Simulation summary

[rev-vdW-DF2] CH3O adsorbed on Si-terminated NiSi2(111): q_ads (Bader) = -0.80 e, ΔΦ upon adsorption (1 adsorbate per 1.15 nm²) = -0.18 eV, largest harmonic frequency of the adsorbed species = 3023 cm^-1
[rev-vdW-DF2] NH3 on the (110) surface of molybdenum precovered with 8.0 oxygen atoms per nm², 1.12 nm² surface supercell: q_ads (Bader) = 0.14 e, work-function difference between the surface with and without the adsorbate = -0.82 eV, largest harmonic frequency of the adsorbed species = 3449 cm^-1
[rev-vdW-DF2] SiH3Cl on Ni/Si-terminated NiSi(111) with 2.6 preadsorbed Si atoms per nm², 1.16 nm² surface supercell: q_ads (Bader) = -0.04 e, work-function difference between the surface with and without the adsorbate = -0.14 eV, largest harmonic frequency of the adsorbed species = 2190 cm^-1
[r²SCAN+rVV10] MoCl5 over W(110) half covered by a (2×1) O adlayer in threefold hollows, molecular adsorption, coverage 0.88 nm⁻² (remark: at best metastable, as a reacted form is lower in r2SCAN+rVV10): adsorbate net charge from Bader analysis = -0.66 e, ΔΦ_ads = 0.40 eV, absolute Hirshfeld spin moment of the adsorbate = 2.01 Bohr magnetons
[r²SCAN+rVV10] benzene adsorbed on diamond(100)-(2×1), with one H on each dimer atom, molecular adsorption, coverage 0.99 nm⁻²: adsorbate net charge from Bader analysis = 0.01 e, ΔE_vac on adsorption = -0.03 eV
[rev-vdW-DF2] Ni(111) with adsorbed BOC(CH3)(CHC(CH3)(O)) (remark: some starts fell apart, so it may be short-lived): q_ads (Bader) = -0.43 e, ΔΦ upon adsorption (1 adsorbate per 0.85 nm²) = -0.94 eV, largest harmonic frequency of the adsorbed species = 3025 cm^-1
[rev-vdW-DF2] Ir(acac)(CO)2 adsorbed on Ir(111) precovered with 6.2 CH3 per nm², 1.61 nm² cell, acac: acetylacetonate: q_ads (Bader) = -0.27 e, work-function difference between the surface with and without the adsorbate = -0.61 eV, largest harmonic frequency of the adsorbed species = 3115 cm^-1
[r²SCAN+rVV10] C2H4 adsorbed on hydroxylated α-quartz SiO2(0001) with 9.7 geminal OH groups per nm², molecular adsorption, coverage 0.70 nm⁻²: adsorbate net charge from Bader analysis = 0.01 e, ΔE_vac on adsorption = -0.02 eV
[r²SCAN+rVV10] MgCp2 adsorbed on bare monoclinic HfO2(-111), molecular adsorption, coverage 0.76 nm⁻² (remark: partly dissociated, with a bond stretched by over 18%): adsorbate net charge from Bader analysis = 0.26 e, ΔE_vac on adsorption = -0.18 eV
[rev-vdW-DF2] Al(iPr-amd)(C2H5) adsorbed on Al-terminated θ-CuAl2(001), iPr-amd: N,N'-diisopropylacetamidinate: q_ads (Bader) = -1.14 e, ΔΦ upon adsorption (1 adsorbate per 1.83 nm²) = -0.50 eV, largest harmonic frequency of the adsorbed species = 3055 cm^-1
[rev-vdW-DF2] H2 on Al/Ni-terminated NiAl(110) in the presence of preadsorbed CH3 (8.5 × 10¹⁴ cm⁻²), 0.94 nm² surface supercell: q_ads (Bader) = 0.00 e, work-function difference between the surface with and without the adsorbate = -0.01 eV, largest harmonic frequency of the adsorbed species = 4276 cm^-1
[rev-vdW-DF2] Ta(N(CH3)2)2(NH2) adsorbed on N-terminated ε-TaN(10-11): q_ads (Bader) = -0.04 e, ΔΦ upon adsorption (1 adsorbate per 1.12 nm²) = -1.18 eV, largest harmonic frequency of the adsorbed species = 3389 cm^-1